Calculations on a surface O atom (bonded to 3 Hf, and to Si of the adsorbate; 3.5 Å below the adsorbate-free surface's top heavy atom) beside intact adsorbed SiH3Cl on amorphous HfO2 with 6.7 OH groups/nm² (coverage 0.84 per nm²) with r2SCAN+rVV10 (remark: one small patch, and a learned potential made the glass; at best metastable, as a reacted form is lower) yield a length of the shortest oxygen–hafnium bond of 2.09 Å, a maximum O–Hf bond length of 2.46 Å and a d(O–Si_ads) of 1.87 Å.